Calculated properties

At the r2SCAN on r2SCAN+rVV10 geometries level, a C atom (in C4H10AlO3; bonded to 2 H, O and C) of the adsorbed product of the step O-AlEt2* + O3 → O-AlEt(OOOEt)* (earlier: AlEt3 monomer binds at O-H and loses Et as C2H6) on OH-terminated α-cristobalite SiO2(101) bearing 4.9 single Si–OH groups per square nanometer (adsorbed at an areal density of 0.61/nm²) (remark: the product may have lower forms) shows a Bader effective charge of carbon in the ground state of 0.45 e, a Bader charge on C in the core-hole state, including the charge of the hole of -0.63 e and a change in adsorbate Bader electron population from the ground state to the core-hole state (overestimates electron transfer) of 0.07.

At the r²SCAN level, C on N's site next to Ti on Al's site in wurtzite AlN (P63mc) (charge 0, atom: C with 1 Ti at 1.90 Å and 3 Al at 1.94 Å, part of the defect) shows a ground-state partial charge on carbon from Bader analysis of -2.47 e.

At the r2SCAN on r2SCAN+rVV10 geometries level, a C atom (bonded to 2 H, N and C; one of 4 alike) of intact adsorbed SiH2(NEt2)2 on bare Mo(110) (coverage 0.65 per nm²) (remark: at best metastable, as a reacted form is lower) shows a Bader effective charge of carbon in the ground state of 0.33 e, a Bader charge on C in the core-hole state, including the charge of the hole of -0.76 e, a change in adsorbate Bader electron population from the ground state to the core-hole state (overestimates electron transfer) of 0.50 and a spread of initial-state C 1s binding-energy shifts over like sites (maximum minus minimum) of 0.06 eV.

According to r2SCAN on r2SCAN+rVV10 geometries, a C atom (bonded to 3 H and Zn, and to Ti of the surface; one of 2 alike) of intact adsorbed ZnMe2 on bare TiSi2 (001) substrate (C54 phase) (adsorbed at an areal density of 0.64/nm²) (remark: the thin slab distorts; the surface is metastable, as it has a lower form) has a Bader effective charge of carbon in the ground state of -0.44 e, a Bader charge on C in the core-hole state, including the charge of the hole of -1.21 e and a change in adsorbate Bader electron population from the ground state to the core-hole state (overestimates electron transfer) of 0.49.

According to r2SCAN on r2SCAN+rVV10 geometries, a C atom (in C2H3O2; bonded to 2 O and C) of reacted acetic acid (split into C2H3O2 (on Hf) and H (on O)) on pristine am-HfO2 surface (adsorbed at an areal density of 0.84/nm²) (remark: one small patch, and a learned potential made the glass; other products may be lower; less sure, as electrons probably drifted into a level that the hole pulls down) has a Bader charge on C in the core-hole state, including the charge of the hole of 0.50 e and a change in adsorbate Bader electron population from the ground state to the core-hole state (overestimates electron transfer) of 0.22.

At the r2SCAN on r2SCAN+rVV10 geometries level, a C atom (in C2H6Al; bonded to 3 H and Al; one of 2 alike) of reacted AlMe3 (split into C2H6AlCl (with Cl from the slab, on Cl) and CH3 (on Si)) on Cl-terminated Si0.5Ge0.5(100)-(2×1) (one Cl per dimer atom) (adsorbed at an areal density of 0.82/nm²) (remark: one random arrangement of the alloy; other products may be lower) shows a Bader effective charge of carbon in the ground state of -0.72 e, a Bader charge on C in the core-hole state, including the charge of the hole of -1.36 e, a change in adsorbate Bader electron population from the ground state to the core-hole state (overestimates electron transfer) of 0.12 and a spread of initial-state C 1s binding-energy shifts over like sites (maximum minus minimum) of 0.08 eV.

According to r2SCAN on r2SCAN+rVV10 geometries, a C atom (in C4H10Ga; bonded to 2 H, C and Ga; one of 2 alike) of reacted GaEt3 (split into C4H10Ga (on Ge) and C2H5 (on Ge)) on bare Ge(100), with buckled dimers (p(2×2)) (coverage 0.78 per nm²) (remark: other products may be lower) has a Bader effective charge of carbon in the ground state of -0.32 e, a Bader charge on C in the core-hole state, including the charge of the hole of -1.17 e, a change in adsorbate Bader electron population from the ground state to the core-hole state (overestimates electron transfer) of 0.30 and a spread of initial-state C 1s binding-energy shifts over like sites (maximum minus minimum) of 0.08 eV.

At the r2SCAN on r2SCAN+rVV10 geometries level, a C atom (in a molecule with no bond to the surface; bonded to H and 2 C; one of 5 alike) of intact adsorbed PhSH on hydroxylated α-Al2O3(0001) (15.3 bridging OH/nm²) (adsorbed at an areal density of 0.73/nm²) shows a Bader effective charge of carbon in the ground state of -0.01 e, a Bader charge on C in the core-hole state, including the charge of the hole of -1.22 e and a change in adsorbate Bader electron population from the ground state to the core-hole state (overestimates electron transfer) of 0.08.

At the r2SCAN on r2SCAN+rVV10 geometries level, a C atom (in C6H18N3Sn; bonded to 3 H and N; one of 6 alike) of reacted Sn(NMe2)4 (split into C6H18N3Sn (on Ta) and C2H6N (on Ta)) on distorted cubic TaN(100) without adsorbates (adsorbed at an areal density of 0.65/nm²) (remark: the thin slab distorts; the surface is metastable, as it has a lower form; other products may be lower) shows a Bader effective charge of carbon in the ground state of 0.30 e, a Bader charge on C in the core-hole state, including the charge of the hole of -0.82 e, a change in adsorbate Bader electron population from the ground state to the core-hole state (overestimates electron transfer) of 0.47 and a spread of initial-state C 1s binding-energy shifts over like sites (maximum minus minimum) of 0.29 eV.

According to r2SCAN on r2SCAN+rVV10 geometries, a C atom (bonded to H and 2 C; one of 5 alike) of intact adsorbed aniline on (0001) face of hexagonal-phase La2O3 after hydroxylation, with OH at an areal density of 10.0 nm⁻² (adsorbed at an areal density of 0.83/nm²) (remark: one of several forms of this termination; the surface is metastable, as it has a lower form; a bond of the surface opens) has a Bader effective charge of carbon in the ground state of 0.01 e and a spread of initial-state C 1s binding-energy shifts over like sites (maximum minus minimum) of 0.38 eV.

At the r2SCAN on r2SCAN+rVV10 geometries level, a C atom (bonded to 2 H, N and C; one of 6 alike) of intact adsorbed Ta(NtBu)(NEt2)3 on clean β-Si3N4(0001) surface (adsorbed at an areal density of 0.67/nm²) (remark: the surface is metastable, as it has a lower form) shows a Bader effective charge of carbon in the ground state of 0.38 e, a Bader charge on C in the core-hole state, including the charge of the hole of -0.74 e, a change in adsorbate Bader electron population from the ground state to the core-hole state (overestimates electron transfer) of 0.15 and a spread of initial-state C 1s binding-energy shifts over like sites (maximum minus minimum) of 1.00 eV.

At the r2SCAN on r2SCAN+rVV10 geometries level, a C atom (in C2H5; bonded to 2 H and C, and to Ga of the surface) of reacted ZnEt2 (split into C2H5Zn (on Ga and O) and C2H5 (on Ga)) on clean β-Ga2O3(010) surface (adsorbed at an areal density of 0.73/nm²) (remark: the surface is metastable, as it has a lower form; other products may be lower) shows a Bader effective charge of carbon in the ground state of -0.33 e, a Bader charge on C in the core-hole state, including the charge of the hole of -1.18 e and a change in adsorbate Bader electron population from the ground state to the core-hole state (overestimates electron transfer) of 0.41.